Computed values

When a neutral C monovacancy (next to 1 Mo, 2 Ti and 3 Zr) in Zr₂TiMoC₄ (C2/m, #12) (relative to the pure elements, supercell of 32 atoms) is calculated with r2SCAN+SOC (remark: doubtful: it includes the strain energy of another functional's geometry), the energy of formation is 0.49 eV.

We ran HSE06 hybrid DFT on Y on the Ba site (site 2 of 2) in 9R-barium ruthenate (1/6 substitution) (remark: doubtful: the cell isn't fully relaxed) and found that its substitution energy E_sub is -1.44 eV.

When a (001) slab of IrAsTe (P2₁/c, #14) (slab thickness = 12.4 Å) is calculated with HSE06 hybrid DFT, the computed minimum direct energy gap is 0.758 eV.

We ran N12 on the (11-20) surface of MnFe (P-6m2) (8.5 Å film) (remark: doubtful) and found that its WF is 3.74 eV.

We ran HISS on Cu on the Pd site in BaPdAg₂Ga₄ (R3̄m, #166) (1/4 substitution) and found that its electronic DOS in a window of about ±0.4 eV centered on the Fermi energy is 0.319 states/eV per atom.

When neutral interstitial H in Sn₄S₅ (I4/m, #87) (36-atom simulation cell, S-rich chemical potentials) is calculated with MACE-MPA-0 (machine-learned potential), the energy of formation is -0.29 eV.

We ran HSE06 hybrid DFT on a thin (110)-oriented layer of Fe₂CuAl₃ (thickness ≈ 8 Å) and found that its computed E_gap is 0.00 eV.

We ran DFT-LDA on Pb on the Ag site in Ag₄SSe (P4mm, #99) (1/16 substitution) (remark: doubtful: the moment doesn't fit the electron count, so bands are partly filled on this k-mesh) and found that its total spin magnetic moment of the cell is 0.501 μB and its max. atomic spin moment ms is 0.070 μB.

We ran EAM (force field) on Fe₄PdNi₇ (Cmmm, #65) and found that its bulk modulus K is 146 GPa.

When BeCuGaSe₃ (Cm, #8) is calculated with DFT (PBEsol), the lowest zone-centre optic mode frequency (negative when imaginary) is 65.09 1/cm.

When LiNbO3-type MgTiO3 (R3c) is calculated with rigid-ion Morse (force field), the lowest zone-centre optic mode frequency (negative when imaginary) is 210.5 1/cm.

We ran DFT (PBEsol) on Sr₄AuGa (P4/mmm, #123) and found that its formation energy is -0.38 eV per atom.

We ran MS2 on neutral Mg on the Sc site (site 1 of 2) in MgSc₂GeO₆ (R3, #146) (calculated in a cell of 40 atoms) and found that its total spin magnetic moment of the cell is 1 μB and its max. atomic spin moment ms is 0.128 μB.

When a (110) slab of Sr₂PtH₆ (Cmce, #64) (slab thickness = 7.7 Å) is calculated with DFT (PBEsol), the computed E_gap is 1.87 eV.

When Ag on the Mg site (site 1 of 2) in Mg₃Cd₃Zn₂S₈ (P4̄, #81) (1/6 substitution) is calculated with AM05 (remark: doubtful: it includes the strain energy of another functional's geometry), the substitution energy E_sub is 3.40 eV.

We ran r2SCAN meta-GGA on Sn on the Ge site in iron digermanide (I4/mcm, #140) (1/16 substitution) and found that its a-axis length is 5.995 angstrom, its c is 4.937 angstrom, its average distance from the dopant site to its 15 nearest neighbors is 2.970 angstrom and its lattice volume change on a per-atom basis is 2.758 %.

When a (010) slab of InGaAs₂ (Amm2, #38) (slab thickness = 8.2 Å) is calculated with DFT (PBEsol), the electronic DOS in a window of about ±0.2 eV centered on the Fermi energy is 0.380 states/eV per atom.

We ran rVV10 on Al on the Sn site in tetragonal perovskite SnTiO₃ (P4mm, #99) (with 25% aluminum) and found that its total spin magnetic moment of the cell is 1 μB and its max. atomic spin moment ms is 0.191 μB.

When a (0001) slab of Co₂AlGe₂ (P3̄m1, #164) (slab thickness = 9.4 Å) is calculated with v2-sregTM, the WF is 4.73 eV.

When a (100) slab of Cd₄ZnS₄Te (I4̄m2, #119) (slab thickness = 4.1 Å) is calculated with DFT-LDA, the electron affinity (EA) is 3.96 eV.

When a neutral P-on-Ga antisite (site 3 of 8) in Ga8P5As3 (P3m1) (48-atom cell, from the pure elements) is calculated with MACE-MPA-0+D3(BJ) (machine-learned potential), the energy of formation is 1.65 eV.

We ran WC on Sc₆CoNiIn₄ (I4/mmm, #139) (remark: doubtful: it includes the strain energy of another functional's geometry) and found that its mixing energy relative to Sc₃CoIn₂ and Sc₃NiIn₂ in the P4/mmm structure is 0.883 meV/atom.

When the (10-10) surface of CaAs (P-62m) (4.5 Å film) is calculated with DFT-LDA, the electron affinity (EA) is 2.55 eV.

When Ni substituting for B in w-BN (P63mc) (1 in 36) is calculated with DD-RSH-CAM, the computed HOMO-LUMO energy gap ΔEHL is 4.389 eV, the total spin magnetic moment of the cell is 3 μB and the max. atomic spin moment ms is 2.107 μB.